Relaxed structures from a DFT study of interstitial F at the coincidence interface of Al3Sc(111) with N-terminated wurtzite AlN(000-1)

They can include metastable forms and reference structures, such as a clean host or a free molecule. Learned potentials proposed many of the starting structures, and made any amorphous part.

A slab (Al133FN52Sc27, net moment 5.4 μB), relaxed in r2SCAN with the first 42 atoms held:
213
Lattice="11.5584 0 0 -5.7792 10.0099 0 0 0 37.7" pbc="T T F"
N 8.093 0.797 13.529
N -0.288 1.554 13.53
Al 9.463 2.091 13.466
N 9.018 3.924 13.533
N 5.02 0.044 13.587
N 2.839 2.342 13.647
N 5.932 3.157 13.574
N 0.586 4.606 13.583
N 3.678 5.422 13.57
N 6.767 6.238 13.65
N -1.651 6.96 13.588
N 1.432 7.695 13.643
N 4.521 8.515 13.576
N -3.883 9.276 13.588
Al 3.24 0.523 14.183
Al 6.345 1.363 14.18
Al 1.031 2.829 14.208
Al 4.173 3.673 14.19
Al 7.252 4.425 14.202
Al -1.172 5.153 14.186
Al 1.919 5.875 14.188
Al 4.947 6.727 14.184
Al -3.413 7.491 14.183
Al -0.34 8.261 14.179
Al 2.761 9.023 14.195
Al 5.872 9.765 14.184
Al -2.12 7.066 16.731
Al -3.563 9.593 16.725
Al -0.656 9.577 16.728
Al 6.552 2.018 16.8
Al 0.74 2.106 16.828
Sc 3.612 2.074 16.824
Al 5.075 4.538 16.765
Al 7.989 4.525 16.83
Al -0.712 4.599 16.801
Al 2.209 4.629 16.763
Sc 6.587 7.032 16.822
Sc 0.801 7.121 16.827
Al 3.72 7.064 16.758
Al 2.271 9.589 16.826
Al 5.16 9.605 16.795
Sc 9.444 2.069 16.915
F 1.925 5.944 4.917
N 1.895 5.929 6.413
N 3.24 0.55 6.543
N 4.123 3.63 6.531
N 5.01 6.717 6.509
N -3.432 7.482 6.544
N -0.33 8.249 6.526
N 6.351 1.311 6.56
N 0.996 2.844 6.604
N 7.236 4.399 6.558
N -1.216 5.171 6.57
N 2.788 9.018 6.556
N 5.895 9.796 6.63
Al 5.068 0.016 6.838
N 9.462 2.09 6.821
Al -1.602 6.953 6.843
Al 4.616 8.488 6.846
Al 8.088 0.834 6.877
Al -0.298 1.562 6.865
Al 2.732 2.361 6.862
Al 5.917 3.053 6.859
Al 9.059 3.909 6.88
Al 0.507 4.595 6.856
Al 3.735 5.468 6.853
Al 6.73 6.218 6.854
Al 1.39 7.76 6.856
Al -3.928 9.295 6.881
N 4.982 0.037 8.813
Al 9.45 2.083 8.841
N 2.845 2.329 8.798
N 5.894 3.169 8.798
N 0.598 4.695 8.803
N 3.644 5.404 8.786
N 6.806 6.215 8.796
N -1.683 6.985 8.816
N 1.469 7.702 8.782
N 4.519 8.493 8.817
N -3.84 9.263 8.817
N 8.102 0.754 8.891
N 8.976 3.917 8.893
N -0.31 1.583 8.981
Al 6.317 1.327 9.182
Al 1.043 2.881 9.177
Al -1.198 5.193 9.194
Al 4.996 6.707 9.198
Al -0.331 8.251 9.2
Al 5.893 9.765 9.167
Al 3.245 0.541 9.297
Al 4.123 3.633 9.286
Al 7.219 4.435 9.292
Al 1.898 5.936 9.317
Al -3.424 7.479 9.297
Al 2.775 8.983 9.295
N 6.308 1.344 11.149
N 5.908 9.736 11.149
N 3.226 0.551 11.219
N 1.071 2.874 11.159
N 4.128 3.635 11.202
N 7.207 4.443 11.204
N -1.18 5.19 11.159
N 1.904 5.94 11.22
N 5.005 6.703 11.167
N -3.436 7.475 11.22
N -0.316 8.252 11.178
N 2.76 8.98 11.209
Al -0.275 1.558 11.441
Al 8.072 0.779 11.542
N 9.446 2.096 11.454
Al 5.014 0.04 11.638
Al 9.009 3.948 11.55
Al 0.576 4.633 11.648
Al -1.643 6.965 11.641
Al 4.556 8.501 11.637
Al 2.808 2.35 11.677
Al 5.907 3.131 11.656
Al 3.684 5.429 11.657
Al 6.767 6.224 11.68
Al 1.434 7.717 11.684
Al -3.892 9.273 11.656
Sc 0.805 0.429 19.223
Al 3.675 0.388 19.168
Sc 6.567 0.367 19.219
Al 9.471 0.384 19.203
Al -0.662 2.932 19.206
Al 2.207 2.933 19.171
Al 5.119 2.895 19.151
Al 7.975 2.897 19.205
Sc -2.148 5.419 19.225
Al 0.766 5.408 19.151
Sc 3.67 5.41 19.225
Al 6.543 5.381 19.172
Al -3.547 7.926 19.17
Al -0.684 7.912 19.167
Al 2.255 7.909 19.17
Al 5.121 7.923 19.151
Al 5.113 1.232 21.55
Sc -2.107 8.744 21.55
Al -0.654 1.238 21.568
Al 2.225 1.242 21.558
Al 8.005 1.233 21.564
Al -2.115 3.748 21.57
Al 3.666 3.745 21.557
Sc 6.547 3.733 21.557
Sc 0.782 3.753 21.55
Al -3.56 6.241 21.564
Al -0.671 6.244 21.554
Al 2.233 6.241 21.557
Al 5.117 6.24 21.563
Al -4.994 8.748 21.56
Al 0.784 8.74 21.552
Sc 3.677 8.739 21.552
Al 0.779 2.071 23.921
Sc 3.671 2.074 23.916
Al 6.564 2.081 23.932
Sc 9.452 2.074 23.934
Al -0.665 4.571 23.931
Al 2.229 4.577 23.922
Al 5.114 4.578 23.923
Al 8.002 4.572 23.93
Al -2.111 7.071 23.918
Sc 0.784 7.077 23.912
Al 3.679 7.07 23.916
Sc 6.563 7.073 23.942
Al -3.558 9.578 23.91
Al -0.66 9.583 23.913
Al 2.23 9.583 23.923
Al 5.12 9.581 23.919
Sc 0.78 0.395 26.278
Al 3.665 0.387 26.254
Sc 6.569 0.419 26.253
Al 9.462 0.417 26.311
Al -0.681 2.895 26.318
Al 2.234 2.894 26.289
Al 5.125 2.93 26.283
Al 8.001 2.917 26.326
Sc -2.106 5.403 26.288
Al 0.786 5.419 26.278
Sc 3.675 5.414 26.298
Al 6.567 5.382 26.317
Al -3.542 7.906 26.307
Al -0.672 7.915 26.257
Al 2.243 7.915 26.265
Al 5.121 7.912 26.305
Al 4.998 1.309 28.487
Al 0.79 8.654 28.481
Sc 0.794 3.745 28.6
Al -0.645 6.255 28.639
Al 2.193 1.215 28.687
Al 8.141 1.334 28.684
Al 3.661 3.787 28.709
Al -3.54 6.205 28.681
Al 2.246 6.241 28.684
Al 5.109 6.225 28.693
Al -4.976 8.747 28.669
Sc 3.659 8.747 28.655
Sc -2.056 8.771 28.683
Al -0.66 1.234 28.785
Al -2.081 3.737 28.8
Sc 6.536 3.712 28.788
Al 6.391 0.341 30.502
Sc 3.807 2 30.959
Al -0.469 4.676 31.026
Al -2.127 6.826 30.953
Al 3.698 7.025 31.029
Sc 6.578 6.995 31.009
Sc 0.782 7.275 30.951
Al 5.254 9.571 30.977
Al 0.847 2.034 31.054
Al 4.909 4.648 31.139
Al -3.65 9.583 31.084
Al 2.224 4.589 31.156

A slab (Al133FN52Sc27, net moment 6.4 μB), relaxed in r2SCAN with the first 42 atoms held:
213
Lattice="11.5584 0 0 -5.7792 10.0099 0 0 0 37.7" pbc="T T F"
N 8.093 0.797 13.529
N -0.288 1.554 13.53
Al 9.463 2.091 13.466
N 9.018 3.924 13.533
N 5.02 0.044 13.587
N 2.839 2.342 13.647
N 5.932 3.157 13.574
N 0.586 4.606 13.583
N 3.678 5.422 13.57
N 6.767 6.238 13.65
N -1.651 6.96 13.588
N 1.432 7.695 13.643
N 4.521 8.515 13.576
N -3.883 9.276 13.588
Al 3.24 0.523 14.183
Al 6.345 1.363 14.18
Al 1.031 2.829 14.208
Al 4.173 3.673 14.19
Al 7.252 4.425 14.202
Al -1.172 5.153 14.186
Al 1.919 5.875 14.188
Al 4.947 6.727 14.184
Al -3.413 7.491 14.183
Al -0.34 8.261 14.179
Al 2.761 9.023 14.195
Al 5.872 9.765 14.184
Al -2.12 7.066 16.731
Al -3.563 9.593 16.725
Al -0.656 9.577 16.728
Al 6.552 2.018 16.8
Al 0.74 2.106 16.828
Sc 3.612 2.074 16.824
Al 5.075 4.538 16.765
Al 7.989 4.525 16.83
Al -0.712 4.599 16.801
Al 2.209 4.629 16.763
Sc 6.587 7.032 16.822
Sc 0.801 7.121 16.827
Al 3.72 7.064 16.758
Al 2.271 9.589 16.826
Al 5.16 9.605 16.795
Sc 9.444 2.069 16.915
N 3.24 0.551 6.542
N 4.124 3.631 6.534
N 1.892 5.927 6.54
N 5.008 6.716 6.501
N -3.433 7.481 6.543
N -0.328 8.248 6.521
N 6.351 1.312 6.554
N 0.998 2.846 6.59
N 7.237 4.399 6.554
N -1.214 5.17 6.566
N 2.786 9.017 6.56
N 5.895 9.795 6.615
Al 5.07 0.016 6.836
N 9.461 2.089 6.814
Al 0.518 4.604 6.85
Al -1.601 6.952 6.843
Al 4.616 8.488 6.845
Al 8.087 0.833 6.874
Al -0.296 1.562 6.86
Al 2.733 2.362 6.864
Al 5.918 3.053 6.858
Al 9.06 3.909 6.875
Al 3.721 5.474 6.853
Al 6.728 6.217 6.851
Al 1.394 7.744 6.859
Al -3.929 9.295 6.878
N 4.981 0.037 8.811
Al 9.452 2.083 8.834
N 2.843 2.329 8.798
N 5.895 3.166 8.798
N 0.59 4.684 8.816
N 3.657 5.402 8.8
N 6.806 6.215 8.793
N -1.682 6.985 8.815
N 1.465 7.715 8.797
N 4.523 8.494 8.816
N -3.842 9.263 8.815
N 8.104 0.757 8.889
N 8.976 3.917 8.889
N -0.307 1.581 8.965
Al 6.319 1.326 9.183
Al 1.042 2.874 9.186
Al -1.202 5.192 9.195
Al 5 6.709 9.203
Al -0.334 8.254 9.205
Al 5.893 9.767 9.173
Al 3.244 0.541 9.296
Al 4.126 3.63 9.287
Al 7.218 4.434 9.29
Al 1.899 5.936 9.291
Al -3.424 7.479 9.295
Al 2.779 8.988 9.296
N 6.309 1.343 11.149
N 3.227 0.55 11.218
N 1.07 2.87 11.162
N 4.128 3.632 11.203
N 7.208 4.443 11.202
N -1.181 5.19 11.159
N 1.904 5.939 11.21
N 5.007 6.704 11.169
N -3.436 7.475 11.218
N -0.317 8.253 11.18
N 2.762 8.981 11.21
N 5.908 9.738 11.151
Al 8.073 0.78 11.543
Al -0.273 1.557 11.46
N 9.448 2.096 11.455
Al 5.015 0.04 11.64
Al 9.009 3.947 11.551
Al 0.578 4.636 11.643
Al -1.644 6.965 11.643
Al 4.556 8.501 11.639
Al 2.809 2.349 11.678
Al 5.908 3.131 11.657
Al 3.682 5.429 11.652
Al 6.768 6.224 11.681
Al 1.436 7.714 11.679
Al -3.891 9.273 11.657
Al 5.121 7.923 19.15
Sc 0.805 0.429 19.224
Al 3.675 0.388 19.169
Sc 6.567 0.367 19.219
Al 9.471 0.384 19.202
Al -0.662 2.932 19.205
Al 2.207 2.933 19.171
Al 5.118 2.894 19.151
Al 7.976 2.897 19.204
Sc -2.148 5.419 19.225
Al 0.766 5.408 19.151
Sc 3.67 5.409 19.224
Al 6.543 5.382 19.172
Al -3.547 7.926 19.171
Al -0.684 7.912 19.168
Al 2.255 7.909 19.169
Al 5.112 1.233 21.549
Sc 3.677 8.739 21.55
Al -0.653 1.238 21.569
Al 2.224 1.241 21.559
Al 8.005 1.232 21.565
Al -2.115 3.748 21.57
Al 3.666 3.744 21.556
Sc 6.547 3.733 21.554
Sc 0.781 3.752 21.551
Al -3.56 6.241 21.565
Al -0.671 6.245 21.553
Al 2.233 6.241 21.556
Al 5.117 6.239 21.562
Al -4.994 8.749 21.562
Sc -2.107 8.744 21.554
Al 0.784 8.739 21.55
Al 0.78 2.07 23.925
Sc 3.671 2.072 23.918
Al 6.564 2.082 23.929
Sc 9.453 2.074 23.935
Al -0.665 4.572 23.931
Al 2.23 4.577 23.917
Al 5.114 4.576 23.918
Al 8.003 4.572 23.928
Al -2.112 7.072 23.922
Sc 0.782 7.078 23.911
Al 3.678 7.071 23.911
Sc 6.562 7.074 23.943
Al -3.558 9.578 23.92
Al -0.661 9.583 23.915
Al 2.232 9.582 23.921
Al 5.121 9.582 23.92
Sc 6.571 0.418 26.247
Sc 0.773 0.402 26.294
Al 3.665 0.381 26.274
Al 9.456 0.419 26.307
Al -0.684 2.9 26.32
Al 2.236 2.893 26.286
Al 5.128 2.924 26.279
Al 8.005 2.913 26.322
Sc -2.105 5.399 26.286
Al 0.789 5.42 26.271
Sc 3.677 5.412 26.287
Al 6.57 5.378 26.307
Al -3.537 7.908 26.315
Al -0.676 7.917 26.272
Al 2.239 7.916 26.256
Al 5.119 7.913 26.298
Al 5.018 1.303 28.492
Al 0.792 8.657 28.482
Sc 0.814 3.745 28.602
Al -0.633 6.255 28.615
Sc 3.654 8.742 28.633
Al 2.211 1.221 28.661
Al 8.127 1.321 28.686
Al 3.678 3.778 28.688
Al -3.543 6.207 28.661
Al 2.249 6.244 28.668
Al 5.111 6.215 28.685
Al -4.979 8.737 28.667
Al -0.664 1.234 28.831
Sc 6.548 3.712 28.77
Al -2.065 3.751 28.806
Sc -2.061 8.766 28.757
Al 6.37 0.313 30.521
Al -2.103 6.695 30.944
Sc 0.781 7.239 30.943
Al 5.224 9.485 30.933
Sc 3.783 2.009 30.951
Al 3.71 7.011 31.013
Sc 6.61 6.978 31.003
Al 0.821 2.055 31.072
Al -0.456 4.592 31.081
Al 2.264 4.613 31.061
Al 4.935 4.64 31.121
Al -3.712 9.64 31.138
F -0.453 3.037 32.082

A slab (Al133FN52Sc27, net moment 5.4 μB), relaxed in r2SCAN with the first 42 atoms held:
213
Lattice="11.5584 0 0 -5.7792 10.0099 0 0 0 37.7" pbc="T T F"
N 8.093 0.797 13.529
N -0.288 1.554 13.53
Al 9.463 2.091 13.466
N 9.018 3.924 13.533
N 5.02 0.044 13.587
N 2.839 2.342 13.647
N 5.932 3.157 13.574
N 0.586 4.606 13.583
N 3.678 5.422 13.57
N 6.767 6.238 13.65
N -1.651 6.96 13.588
N 1.432 7.695 13.643
N 4.521 8.515 13.576
N -3.883 9.276 13.588
Al 3.24 0.523 14.183
Al 6.345 1.363 14.18
Al 1.031 2.829 14.208
Al 4.173 3.673 14.19
Al 7.252 4.425 14.202
Al -1.172 5.153 14.186
Al 1.919 5.875 14.188
Al 4.947 6.727 14.184
Al -3.413 7.491 14.183
Al -0.34 8.261 14.179
Al 2.761 9.023 14.195
Al 5.872 9.765 14.184
Al -2.12 7.066 16.731
Al -3.563 9.593 16.725
Al -0.656 9.577 16.728
Al 6.552 2.018 16.8
Al 0.74 2.106 16.828
Sc 3.612 2.074 16.824
Al 5.075 4.538 16.765
Al 7.989 4.525 16.83
Al -0.712 4.599 16.801
Al 2.209 4.629 16.763
Sc 6.587 7.032 16.822
Sc 0.801 7.121 16.827
Al 3.72 7.064 16.758
Al 2.271 9.589 16.826
Al 5.16 9.605 16.795
Sc 9.444 2.069 16.915
F 7.253 4.405 4.924
N 7.234 4.401 6.421
N 3.24 0.553 6.543
N 4.12 3.634 6.529
N 1.891 5.929 6.54
N 5.004 6.719 6.505
N -3.432 7.484 6.537
N -0.328 8.25 6.523
N 6.35 1.311 6.559
N 0.995 2.847 6.603
N -1.212 5.173 6.567
N 2.784 9.018 6.56
N 5.894 9.796 6.625
Al 5.068 0.016 6.838
N 9.46 2.089 6.812
Al 3.719 5.475 6.85
Al 6.722 6.238 6.849
Al -1.601 6.953 6.84
Al 4.613 8.49 6.847
Al 8.086 0.834 6.872
Al -0.298 1.562 6.861
Al 2.731 2.364 6.864
Al 5.901 3.043 6.856
Al 9.078 3.906 6.878
Al 0.518 4.607 6.852
Al 1.393 7.745 6.859
Al -3.928 9.298 6.879
N 4.981 0.039 8.812
Al 9.448 2.087 8.835
N 2.846 2.328 8.799
N 5.905 3.178 8.781
N 0.588 4.686 8.819
N 3.656 5.401 8.797
N 6.81 6.202 8.776
N -1.684 6.987 8.813
N 1.465 7.716 8.797
N 4.522 8.493 8.819
N -3.843 9.261 8.816
N 8.104 0.758 8.889
N 8.963 3.924 8.865
N -0.312 1.584 8.974
Al 6.319 1.332 9.176
Al 1.043 2.876 9.179
Al -1.207 5.192 9.19
Al 5.002 6.706 9.197
Al -0.335 8.255 9.204
Al 5.892 9.767 9.169
Al 3.244 0.54 9.297
Al 4.131 3.631 9.284
Al 7.219 4.435 9.318
Al 1.899 5.936 9.292
Al -3.427 7.475 9.293
Al 2.778 8.989 9.297
N 6.308 1.345 11.145
N 5.908 9.738 11.15
N 3.226 0.55 11.218
N 1.071 2.871 11.16
N 4.131 3.632 11.201
N 7.209 4.443 11.213
N -1.184 5.189 11.156
N 1.905 5.94 11.21
N 5.008 6.703 11.166
N -3.438 7.473 11.216
N -0.318 8.253 11.179
N 2.762 8.982 11.21
Al -0.275 1.558 11.449
Al 8.072 0.781 11.543
N 9.446 2.099 11.454
Al 5.015 0.041 11.638
Al 9.012 3.95 11.562
Al 0.577 4.636 11.64
Al -1.645 6.965 11.642
Al 4.556 8.501 11.636
Al 2.809 2.35 11.676
Al 5.906 3.128 11.662
Al 3.682 5.429 11.651
Al 6.766 6.227 11.688
Al 1.435 7.715 11.679
Al -3.892 9.273 11.656
Sc 0.805 0.429 19.223
Al 3.675 0.388 19.168
Sc 6.567 0.367 19.219
Al 9.471 0.384 19.202
Al -0.662 2.932 19.206
Al 2.207 2.933 19.171
Al 5.119 2.895 19.151
Al 7.976 2.897 19.205
Sc -2.148 5.419 19.224
Al 0.766 5.408 19.151
Sc 3.67 5.41 19.225
Al 6.543 5.381 19.172
Al -3.547 7.926 19.17
Al -0.683 7.912 19.167
Al 2.255 7.909 19.17
Al 5.121 7.923 19.151
Al 5.113 1.232 21.549
Sc -2.107 8.744 21.549
Al -0.654 1.238 21.568
Al 2.225 1.242 21.558
Al 8.005 1.233 21.564
Al -2.115 3.748 21.57
Al 3.666 3.745 21.557
Sc 6.547 3.733 21.556
Sc 0.782 3.753 21.55
Al -3.56 6.241 21.564
Al -0.671 6.244 21.554
Al 2.233 6.241 21.557
Al 5.117 6.24 21.563
Al -4.994 8.748 21.56
Al 0.784 8.74 21.552
Sc 3.677 8.739 21.552
Al 0.779 2.071 23.921
Sc 3.671 2.074 23.915
Al 6.564 2.081 23.931
Sc 9.452 2.074 23.933
Al -0.665 4.571 23.931
Al 2.229 4.577 23.922
Al 5.114 4.578 23.922
Al 8.003 4.572 23.93
Al -2.111 7.071 23.918
Sc 0.784 7.077 23.911
Al 3.679 7.07 23.916
Sc 6.563 7.073 23.942
Al -3.558 9.578 23.91
Al -0.66 9.584 23.912
Al 2.23 9.583 23.923
Al 5.12 9.581 23.919
Sc 0.78 0.396 26.278
Al 3.665 0.387 26.254
Sc 6.569 0.419 26.253
Al 9.463 0.417 26.311
Al -0.681 2.895 26.318
Al 2.234 2.894 26.289
Al 5.125 2.93 26.282
Al 8.001 2.917 26.326
Sc -2.106 5.403 26.288
Al 0.786 5.42 26.278
Sc 3.675 5.414 26.297
Al 6.568 5.382 26.317
Al -3.542 7.906 26.307
Al -0.672 7.915 26.257
Al 2.243 7.915 26.265
Al 5.121 7.912 26.305
Al 4.997 1.31 28.487
Al 0.79 8.654 28.481
Sc 0.794 3.745 28.6
Al -0.645 6.256 28.639
Al 2.193 1.216 28.686
Al 8.142 1.334 28.683
Al 3.661 3.787 28.709
Al -3.539 6.206 28.68
Al 2.246 6.241 28.684
Al 5.109 6.225 28.693
Al -4.976 8.747 28.669
Sc 3.659 8.747 28.654
Sc -2.056 8.771 28.683
Al -0.659 1.234 28.785
Al -2.08 3.738 28.8
Sc 6.536 3.712 28.788
Al 6.391 0.342 30.501
Sc 3.807 2 30.959
Al -0.469 4.676 31.025
Al -2.127 6.827 30.953
Al 3.698 7.025 31.029
Sc 6.578 6.995 31.009
Sc 0.782 7.276 30.951
Al 5.254 9.571 30.977
Al 0.847 2.034 31.054
Al 4.909 4.648 31.138
Al -3.649 9.583 31.084
Al 2.224 4.589 31.155

A slab (Al133FN52Sc27, net moment 6.4 μB), relaxed in r2SCAN with the first 42 atoms held:
213
Lattice="11.5584 0 0 -5.7792 10.0099 0 0 0 37.7" pbc="T T F"
N 8.093 0.797 13.529
N -0.288 1.554 13.53
Al 9.463 2.091 13.466
N 9.018 3.924 13.533
N 5.02 0.044 13.587
N 2.839 2.342 13.647
N 5.932 3.157 13.574
N 0.586 4.606 13.583
N 3.678 5.422 13.57
N 6.767 6.238 13.65
N -1.651 6.96 13.588
N 1.432 7.695 13.643
N 4.521 8.515 13.576
N -3.883 9.276 13.588
Al 3.24 0.523 14.183
Al 6.345 1.363 14.18
Al 1.031 2.829 14.208
Al 4.173 3.673 14.19
Al 7.252 4.425 14.202
Al -1.172 5.153 14.186
Al 1.919 5.875 14.188
Al 4.947 6.727 14.184
Al -3.413 7.491 14.183
Al -0.34 8.261 14.179
Al 2.761 9.023 14.195
Al 5.872 9.765 14.184
Al -2.12 7.066 16.731
Al -3.563 9.593 16.725
Al -0.656 9.577 16.728
Al 6.552 2.018 16.8
Al 0.74 2.106 16.828
Sc 3.612 2.074 16.824
Al 5.075 4.538 16.765
Al 7.989 4.525 16.83
Al -0.712 4.599 16.801
Al 2.209 4.629 16.763
Sc 6.587 7.032 16.822
Sc 0.801 7.121 16.827
Al 3.72 7.064 16.758
Al 2.271 9.589 16.826
Al 5.16 9.605 16.795
Sc 9.444 2.069 16.915
N 3.24 0.551 6.542
N 4.124 3.631 6.535
N 1.892 5.927 6.541
N 5.008 6.716 6.501
N -3.433 7.481 6.543
N -0.328 8.248 6.52
N 6.351 1.312 6.553
N 0.997 2.846 6.592
N 7.237 4.399 6.554
N -1.214 5.17 6.566
N 2.786 9.017 6.56
N 5.895 9.795 6.618
Al 5.07 0.016 6.836
N 9.461 2.09 6.815
Al -1.602 6.952 6.843
Al 4.616 8.488 6.846
Al 8.087 0.833 6.874
Al -0.297 1.562 6.861
Al 2.733 2.362 6.864
Al 5.918 3.053 6.858
Al 9.06 3.909 6.876
Al 0.518 4.604 6.85
Al 3.72 5.473 6.853
Al 6.728 6.217 6.852
Al 1.393 7.744 6.859
Al -3.929 9.295 6.878
N 4.981 0.037 8.81
Al 9.452 2.083 8.834
N 2.843 2.329 8.799
N 5.895 3.166 8.798
N 0.59 4.684 8.816
N 3.657 5.402 8.8
N 6.806 6.215 8.793
N -1.682 6.985 8.814
N 1.465 7.715 8.797
N 4.522 8.493 8.817
N -3.842 9.263 8.815
N 8.103 0.757 8.889
N 8.976 3.917 8.889
N -0.308 1.581 8.968
Al 6.318 1.326 9.183
Al 1.042 2.875 9.184
Al -1.202 5.192 9.196
Al 5 6.709 9.204
Al -0.334 8.254 9.206
Al 5.893 9.766 9.171
Al 3.244 0.541 9.296
Al 4.125 3.629 9.288
Al 7.218 4.434 9.29
Al 1.899 5.936 9.291
Al -3.424 7.479 9.295
Al 2.778 8.988 9.296
N 6.309 1.343 11.149
N 3.227 0.55 11.218
N 1.07 2.87 11.162
N 4.128 3.632 11.204
N 7.208 4.443 11.203
N -1.182 5.19 11.159
N 1.904 5.94 11.21
N 5.007 6.704 11.17
N -3.436 7.474 11.218
N -0.318 8.253 11.18
N 2.762 8.981 11.21
N 5.908 9.738 11.151
Al 8.073 0.78 11.544
Al -0.274 1.557 11.457
N 9.448 2.096 11.455
Al 5.014 0.04 11.64
Al 9.009 3.948 11.551
Al 0.578 4.636 11.643
Al -1.644 6.965 11.643
Al 4.556 8.501 11.639
Al 2.809 2.349 11.678
Al 5.908 3.131 11.657
Al 3.682 5.429 11.652
Al 6.768 6.224 11.681
Al 1.435 7.714 11.679
Al -3.892 9.273 11.656
Al 0.766 5.407 19.149
Al 5.121 7.923 19.149
Sc 0.805 0.429 19.222
Al 3.676 0.388 19.167
Sc 6.567 0.367 19.221
Al 9.47 0.384 19.202
Al -0.662 2.932 19.204
Al 2.207 2.933 19.17
Al 5.12 2.895 19.151
Al 7.974 2.897 19.205
Sc -2.148 5.419 19.225
Sc 3.669 5.409 19.225
Al 6.543 5.382 19.172
Al -3.548 7.925 19.168
Al -0.684 7.912 19.166
Al 2.255 7.91 19.169
Sc 0.781 3.752 21.547
Sc -2.108 8.743 21.543
Al -0.655 1.239 21.565
Al 2.226 1.241 21.557
Al 5.114 1.23 21.554
Al 8.002 1.232 21.569
Al -2.115 3.749 21.572
Al 3.667 3.743 21.558
Sc 6.548 3.736 21.557
Al -3.559 6.241 21.561
Al -0.672 6.245 21.557
Al 2.23 6.243 21.557
Al 5.114 6.238 21.561
Al -4.993 8.75 21.556
Al 0.783 8.742 21.556
Sc 3.678 8.739 21.551
Al 0.779 2.071 23.914
Sc 3.67 2.075 23.921
Al 6.563 2.077 23.936
Sc 9.453 2.075 23.932
Al -0.665 4.573 23.933
Al 2.229 4.577 23.918
Al 5.119 4.57 23.932
Al 8.005 4.574 23.937
Al -2.107 7.073 23.922
Sc 0.785 7.077 23.914
Al 3.673 7.073 23.922
Sc 6.558 7.071 23.926
Al -3.553 9.579 23.908
Al -0.659 9.583 23.911
Al 2.23 9.582 23.928
Al 5.116 9.583 23.917
Sc 0.776 0.396 26.264
Al 3.674 0.412 26.267
Sc 6.561 0.405 26.278
Al 9.45 0.418 26.313
Al -0.689 2.896 26.314
Al 2.214 2.902 26.281
Al 5.116 2.905 26.307
Al 8.001 2.903 26.328
Sc -2.103 5.41 26.309
Al 0.782 5.412 26.276
Sc 3.673 5.407 26.291
Al 6.57 5.395 26.308
Al -3.557 7.906 26.277
Al -0.653 7.921 26.268
Al 2.219 7.91 26.291
Al 5.116 7.906 26.282
Sc 0.77 3.748 28.593
Al -4.985 8.738 28.642
Sc 3.667 8.726 28.625
Sc -2.106 8.78 28.573
Al 2.18 1.233 28.659
Al 5.152 1.236 28.66
Al 8.03 1.273 28.746
Sc 6.539 3.746 28.729
Al 3.663 3.759 28.701
Al -3.5 6.206 28.717
Al 2.253 6.231 28.672
Al 5.118 6.22 28.674
Al -0.644 6.287 28.66
Al 0.811 8.817 28.701
Al -0.69 1.222 28.778
Al -2.11 3.688 28.811
Al 0.829 1.993 31.028
Sc 3.764 2.011 31.026
Al -0.562 4.642 30.984
Al 3.738 7.002 30.997
Sc 6.597 6.965 31.005
Sc 0.845 7.09 30.989
Al -0.711 9.414 31.006
Al -3.653 9.534 30.982
Al 5.244 9.543 30.962
Al 2.21 4.523 31.143
Al 4.93 4.633 31.086
Al -2.039 7.05 31.107
F 5.016 0.78 32.148
